Simulation summary

We ran GGA-PBE on Gd3ZnAl (P4_2nm, no. 102) and found that its mean atomic volume is 26.1 Å³/atom. When Ac2HfSe4S (Pbam, no. 55) is calculated with r2SCAN+rVV10, the mean atomic volume is 26.4 Å³/atom. We ran r2SCAN+rVV10 on YZrI6 (R32, no. 155) and found that its mean atomic volume is 40.3 Å³/atom. We ran r2SCAN+rVV10 on α-nitrate of potash (Pnma, no. 62) and found that its magnetic moment is 0.00 μB/atom. When ThNiAl2 (Cmcm, no. 63) is calculated with r²SCAN, the ΔH_f is -0.57 eV atom⁻¹. We ran r²SCAN on LaScTeSe2 (Pnma, no. 62) and found that its ΔH_f is -1.98 eV atom⁻¹. We ran r²SCAN on SrLaRu4As4 (P4/mmm, no. 123) and found that its ΔH_f is -0.81 eV atom⁻¹. We ran r²SCAN on WBe22 (Fd-3m, no. 227) and found that its ΔH_f is -0.04 eV atom⁻¹. We ran r²SCAN on Ni3ZnB2 (C2/m, no. 12) and found that its shear modulus of elasticity is 95 GPa and its Young's modulus E is 249 GPa. When ScZr3N5 (Cm, no. 8) is calculated with r²SCAN, the magnetic moment is 0.00 μB/atom. We ran r2SCAN+rVV10 on NaNi2S2 (Amm2) and found that its mass density is 4.11 g/cm^3, its E_hull (compound itself excluded from the hull) is 64 meV/atom, its cohesive energy is 4.06 eV atom⁻¹ and its total density of states (TDOS) at E_F is 0.68 per eV per atom. We ran r2SCAN+rVV10 on Li5NS (P4/mmm, no. 123) and found that its ΔH_f is -0.89 eV atom⁻¹. When Na2MnAlH6 (Fm-3m) (no spin) is calculated with r²SCAN, the mean atomic volume is 8.4 Å³/atom. We ran HSE on CaY2Se4 (Fd-3m, no. 227) and found that its calculated energy gap is 3.05 eV. We ran HSE on CuNi2O3 (C2/m, no. 12) and found that its magnetic moment is 0.00 μB/atom. We ran PBEsol, harmonic on Ra2AcNbO6 (C2/m) and found that its PBEsol frequency of the lowest zone-center optical mode (imaginary given as negative) is 56 cm^-1, its PBEsol maximum zone-center phonon frequency without the nonanalytic term is 741 cm^-1, its lowest cell-doubling zone-boundary phonon frequency from PBEsol (imaginary frequencies given as negative) is 19 cm^-1, its PBEsol frequency of the most unstable phonon mode (negative, or 0 if no mode is unstable) is 0 cm^-1, its maximum phonon frequency (PBEsol) is 743 cm^-1 and its average phonon frequency (PBEsol) is 242 cm^-1. When SmRu7 (Fm-3m, no. 225) is calculated with GGA-PBE, the mass density is 11.69 g/cm^3, the E_hull (compound itself excluded from the hull) is 365 meV/atom and the total density of states (TDOS) at E_F is 1.32 per eV per atom. When mercuric bromoiodide (Pmn2_1, no. 31) is calculated with r2SCAN+rVV10, the ΔH_f is -0.44 eV atom⁻¹. We ran GGA-PBEsol on lanthanum vanadium trioxide (R-3c, no. 167) and found that its magnetic moment is 0.00 μB/atom. We ran r²SCAN on TiVNi (Cmcm) and found that its mean atomic volume is 13.6 Å³/atom. When ReO(PO4) (C2/c, no. 15) is calculated with r²SCAN, the bulk modulus K is 90 GPa. When Rb3Fe2Cl9 (P63mc) is calculated with r2SCAN+U+rVV10, the calculated energy gap is 2.17 eV. When tetragonal antiperovskite Mn3GeN (I4/mcm) is calculated with GGA-PBE, the magnetic moment is 0.32 μB/atom. Experimentally, it has a saturation moment per atom of 0.158 μB (T4 tetragonal, approximate, extrapolated to 0 K and infinite field). We ran GGA-PBE on Sr4HgSn2 (R-3m, no. 166) and found that its magnetic moment is 0.00 μB/atom.